Calculated properties

## MnSe₄Sn [P2/m, No. 10], udud magnetic order
HISS results
magnetic moment: 0.0 μB per atom

## GeO₄V [I4₁md, No. 109]
LDA+U results
magnetic moment: 0.2 μB per atom

## CsK2MnSe4 [I-42m], spins up-up-down
B1WC results
magnetic moment: 0.1 μB per atom

## Br₆GeMn₂ [C2/m, No. 12]
HISS results
magnetic moment: 1.1 μB per atom

## L21 Fe₂MnSi, +2% biaxial strain parallel to (001), zero out-of-plane strain
DFT-LDA results
magnetic moment: 0.7 μB per atom
experimental value: unstrained Fe2MnSi (L21, Fm-3m): saturation moment per atom 0.44 μB (spontaneous magnetisation at 4.2 or 5 K)

## B₄Co₂Mn [Immm, No. 71], 90° magnetic spiral
r²SCAN results
magnetic moment: 0.0 μB per atom

## MnNi₂Pt [P4/mmm, No. 123]
DFT-LDA results
magnetic moment: 1.0 μB per atom

## Hg₃Ru₂Y [P6/mmm, No. 191], at the lattice parameters of YRu₂Zn₃
GGA-PBEsol results
magnetic moment: 0.0 μB per atom

## B₄Mn₃ [Immm, No. 71], under biaxial strain of -2.4% in the (100) plane
GGA-PBEsol results
magnetic moment: 0.6 μB per atom

## Fe₃MnNiPd₃ [Pmm2, No. 25], at a pressure of 8 GPa
MS-PBEl results
magnetic moment: 1.8 μB per atom

## La₂Mn₄Sn₄Y [Immm, No. 71]
HSE results
remark: not the ground state
magnetic moment: 1.6 μB per atom

## CdMnPdTi [Pmmm, No. 47], under biaxial strain of +1.5% in the (010) plane
MS0 results
remark: doubtful
magnetic moment: 0.4 μB per atom

## CoPd₂Pt₂ [I4/mmm, No. 139], at a pressure of 10 GPa
v2-sregTM results
magnetic moment: 0.6 μB per atom

## Co₄Fe₄Ga₄NbTa₃ [P4̄3m, No. 215]
BEEF-vdW results
magnetic moment: 0.3 μB per atom

## CsAgRuCl6 [P312]
HSE results
magnetic moment: 0.2 μB per atom

## CrO₆Sn₂ [P4₂/mnm, No. 136], -2.4% [110] uniaxial strain
DFT-LDA results
magnetic moment: 0.2 μB per atom